Within r2SCAN+rVV10, the band of the wag of SiH2 bonded to Cl and Ge (one mode per cell) at the reacting site after the step SiH2Cl2(g) → SiH2Cl* + Cl* (at neighbouring atoms of two dimers in one row (bare Ge and bare Ge)) on otherwise H-terminated Si(001)-2×1 (2.4 nm² cell) (remark: not checked against measurements; this method's intensities are noisy on Si and Ge, and weak ones by twofold or more; the product may have lower forms) is found to have an out-of-plane IR intensity per cell of 110 km/mol.